silver copper chloride (Ag<sub>3</sub>CuCl<sub>4</sub>) (I-42m, no. 121), +3.6% (100) biaxial strain by MACE-MPA-0 (machine-learned potential) → atomic volume 26.0 Å³/atom
Ta-Cu-Co compound TaCuCo<sub>4</sub> (F-43m, no. 216) by EAM (force field) → longitudinal sound velocity v<sub>l</sub> (polycrystalline) 4.875 km s⁻¹, polycrystalline shear wave velocity 2.452 km s⁻¹, elastic-constant Debye temperature T<sub>D</sub> 353.9 K
gallium niobium oxide (GaNbO<sub>4</sub>) (F-43m, no. 216) by r2SCAN (remark: without LO-TO splitting) → top zone-centre optical mode 1035 cm^-1
ordered GaP<sub>0.6</sub>As<sub>0.4</sub> (Imm2, no. 44) by PBEsol → formation energy per atom -0.36 eV atom⁻¹
lanthanum platinum palladium phosphide (La<sub>2</sub>PtPdP<sub>2</sub>) (P-6m2, no. 187) by PBEsol → K<sub>0</sub> 120 GPa
Sr-Y-Al compound SrYAl<sub>4</sub> (F-43m, no. 216), -1% (110) biaxial strain by HSE12s+SOC → DOS within ~0.2 eV of E<sub>F</sub> 0.475 states/eV per atom, strain energy per atom 2.184 meV/atom, mean biaxial stress (tension positive) -1.604 GPa
Ta-In compound Ta<sub>3</sub>In (Pm-3n, no. 223), under 6 GPa by SG4 → DOS within ~0.2 eV of E<sub>F</sub> 1.436 states/eV per atom
V4NiZn (P4/mmm) by SevenNet-l3i5 (machine-learned potential) → atomic volume 13.3 Å³/atom